Computed values

When adsorbed ScHBr2 on Al/Sc-terminated Al3Sc(111) is calculated with rev-vdW-DF2, the closest Sc(ads)–Al(surf) contact is 2.73 angstrom, the minimum Sc(ads)-Sc(surf) bond distance is 3.65 angstrom, the closest Br(ads)–Sc(surf) contact is 2.79 angstrom, the closest H(ads)–Al(surf) contact is 1.89 angstrom, the closest H(ads)–Sc(surf) contact is 2.15 angstrom and the longest intra-adsorbate Sc-Br bond length is 2.61 angstrom.